- W2RuCuAl4 (Pmm2), neutral copper antisite on the tungsten site (Cu_W) (12-fold site), 32-atom simulation cell, with respect to the elemental phases: r²SCAN+SOC energy of formation -0.15 eV
- Pb6S2SeTe3 (C2), neutral tellurium self-interstitial (Te_i), 36-atom simulation cell, with respect to the elemental phases: PBEsol energy of formation 2.14 eV
- Ba2ZnIn3Ga4 (P-4m2), neutral gallium vacancy (V_Ga) (site 3 of 3), 30-atom simulation cell, with respect to the elemental phases: r2SCAN energy of formation 1.25 eV
- PtAu2Cu4 (I4/mmm), neutral copper self-interstitial (Cu_i), 28-atom simulation cell, with respect to the elemental phases: r2SCAN energy of formation -0.39 eV
- Mg2Sc3Ag (P4/mmm), neutral H interstitial, 24-atom cell, from the pure elements: optB88-vdW (remark: doubtful: it includes the strain energy of another functional's geometry) energy of formation -0.38 eV
- PtGaGe (F-43m), neutral germanium antisite on the gallium site (Ge_Ga), 24-atom simulation cell, with respect to the elemental phases: r2SCAN energy of formation 0.46 eV
- La5Ru3Ga2 (I2_13), neutral lanthanum vacancy (V_La) (16-fold site), 40-atom simulation cell, with respect to the elemental phases: r2SCAN (remark: doubtful) energy of formation 2.82 eV
- ordered In0.25Ga0.75As0.25Sb0.75 (Cm), neutral antimony vacancy (V_Sb) (next to 5 Ga and 2 Sb), 32-atom simulation cell, with respect to the elemental phases: HSE06 (remark: doubtful: it includes the strain energy of another functional's geometry) energy of formation 0.48 eV